First-principles data

We ran r2SCAN+rVV10 on BaSrNBr (space group R3m, No. 160) and found that its mean atomic volume is 26.0 Å3/atom. When CsLi₂LaI₆ (space group R3̄, No. 148) is calculated with r2SCAN+rVV10, the mean atomic volume is 46.1 Å3/atom.